1. KNaFe4As4 in Cmmm, AFM, alternating (001) planes: LDA density of states within about 0.2 eV of the Fermi energy 0.849 states/eV per atom, spin polarization P close to the Fermi level -61.91 %, largest single-site spin moment (m_max) 1.355 Bohr magnetons
2. Zn3Pb5O8 in P4mm: HSE06 calculated min. direct gap 1.749 eV
3. HfTa in Cm: PBE density of states within about 0.2 eV of the Fermi energy 1.404 states/eV per atom
4. normal spinel magnesium orthostannate: PET-OMAD-S+D3(BJ) (machine-learned potential) mean atomic volume 11.1 Å3/atom
5. BiInSe2Te, 2D form: LAK calculated min. direct gap 0.610 eV
6. B2NAs in P-6m2: rev-vdW-DF2 formation energy per atom 0.68 eV/atom
7. CsCoAsO4 in Pna21: PBE+U mean atomic volume 19.0 Å3/atom
8. CrVO4-type PVO4, spin-restricted: PBE calculated E_gap 0.00 eV
9. zinc blende gallium phosphide in F-43m: PW91 (remark: doubtful) CBM effective mass 0.10 m_e [experimental value: electron mass = 0.35 m_e (zincblende)]
10. ScAl3O6 in Pm: PBEsol calculated density 2.522 g/cc, mean NN distance 1.756 angstrom, lattice parameter a 4.755 angstrom, unit cell dimension b 3.088 angstrom, c-axis lattice parameter 9.950 angstrom, cell angle beta (conventional cell) 90.48 °
11. Sn3CGe2 in I-4m2, (001) in-plane biaxial strain of +0.75%: r2SCAN+rVV10 calculated E_gap 0.00 eV
12. VWSSe3 in P3m1: LDA magnetic moment per atom 0.11 μB/atom